Simulation summary

Within r2SCAN, the (310) face of A15 SnZr3 is found to have a work function of 3.67 eV. monoclinic GaCu2Te3 in Cc was studied in r2SCAN, where its density equals 6.07 g/cm³, its energy above competing phases equals -3 meV/atom, its cohesive energy equals 3.17 eV/atom and its states at Fermi level equals 0.41 per eV per atom. orthorhombic Hf6CoN4 in Cmcm was studied in r²SCAN+rVV10, where its formation energy equals -1.57 eV/atom. LiNbO3-type ZnSnO3 in R3c was studied in r2SCAN (remark: without LO-TO splitting), where its highest zone-center phonon equals 700 cm-1. cubic ordered Ga0.875Al0.125As in F-43m was studied in strained cells' stresses (r²SCAN), where its longitudinal modulus, as AMSET was given it equals 136 GPa. Within a thermal average over PBEsol's bands (fitted to HSE06's), orthorhombic TbRb5O4 in Pmmn is found to have an electrons' conductivity mass on HSE06's bands of 0.469 mₑ. orthorhombic AuY3O in Pnma (temperature: 300) was studied in HSE06, where its share of the heat-carrying phonons' scattering that is by four-phonon collisions at 300 K by the Boltzmann equation in HSE06 equals 4.4 % and its free path beyond which half of the heat is carried at 300 K by the Boltzmann equation in HSE06 equals 33.4 nm. Within r2SCAN, the (101) face of orthorhombic Ni4Tb3Si4 in Immm (no spin) is found to have a work function of 2.89 eV.